{"formula": "reaction IrCp(CO)2* → Ir(cyclo[CCHCHCHCH])(CO)2* + H* on Ir(100)", "xc": "optB88-vdW//rev-vdW-DF2", "remark": "the same calculation in rev-vdW-DF2 missed its lab check; an adsorbate's ring lies on the surface, and has nearly left its metal; it probably has a faster way to split", "activation barrier from the adsorbed reactant [eV]": 0.77}
{"formula": "the reaction COOH* → CO2* + H* on Al-terminated NiAl(100)", "xc": "RPBE//rev-vdW-DF2", "activation barrier from the adsorbed reactant [eV]": 0.97}